r2SCAN run on ZnIn12Bi3 in P4/mmm finished: permittivity at 633 nm (ε1) = -29, permittivity at 633 nm (ε2) = 23